Simulation summary

Task: estimate the r2SCAN meta-GGA result for monoclinic Zr6C3ON2 (C2/m).
Answer: color coordinate L* 72, a* value 14, CIE b* 35 and C*_ab 38

Task: estimate the r2SCAN+rVV10 result for La4CuAu2Sb8 (I-42m).
Answer: color coordinate L* 74, a* value -3, CIE b* -2 and C*_ab 3